zinc and tin co-doped zinc blende AlN, 12.5 at.% Zn and 12.5 at.% Sn on the cation sublattice, stress-free, one quasi-random Al36Zn6Sn6N48 cell by HSE06 on r2SCAN+rVV10 geometries (remark: not checked against measurements) -> highest filled level relative to the wurtzite phase's (aligned at the anions) -0.21 eV, lowest empty level relative to the wurtzite phase's (aligned at the anions) 0.05 eV
N2H4* → NH2NH* + H* on Ir(111) precovered with 7.8 CO/nm², 1.03 nm² cell by harmonic transition-state theory on r2SCAN+rVV10//rev-vdW-DF2 (remark: the same calculation in rev-vdW-DF2 missed its lab check on clean surfaces' barriers; the layer rearranges into a higher form than its reference, and a lower one may exist) -> log10 of the forward rate constant in s⁻¹ (200 °C) 5.8, log10 of the forward rate constant in s⁻¹ (300 °C) 7.1, log10 of the forward rate constant in s⁻¹ (400 °C) 8.0, log10 of the backward rate constant in s⁻¹ (300 °C, per site at unit coverages) 4.8
NO adsorbed on a Rh(111) slab already carrying 2.5 Me-amd per nm², 1.57 nm² cell, Me-amd: N,N'-dimethylacetamidinate by r2SCAN+rVV10//rev-vdW-DF2 (remark: the same calculation in rev-vdW-DF2 missed its lab check on clean surfaces; the slab's lower magnetic state isn't used; the clean surface's cell may differ in width) -> change in adsorption energy from the clean surface (positive if weaker) -0.24 eV
Ga-Zn-O in the amorphous phase (Ga:Zn at. ratio 2:1), O atom (bonded to 3 Ga; 2.81 Å from the defect) at an O vacancy holding one H (charge -1; as H on metal; the missing O was bonded to 2 Ga and 1 Zn; nearest metals Ga at 1.4 Å, Zn at 1.8 Å, Ga at 2.2 Å, Ga at 3.1 Å and Ga at 3.2 Å) by r²SCAN (remark: not checked against measurements; a learned potential made the glass; metals trap two of the electrons; without the cell's charged background, about 0.2 eV higher per unit of positive charge; with the core hole its sign may differ) -> initial-state O 1s binding-energy shift (relative to its element's mean in the defect-free film) 1.04 eV, initial-state O 1s binding-energy shift (relative to the same atom without the defect) 0.13 eV